Simulation summary

Compound & Space group & Functional & Density of states within about 0.4 eV of the Fermi level [states/eV per atom] \\
\hline
Al3 Cu5 Ir4 & P3m1 & r²SCAN & 0.504 \\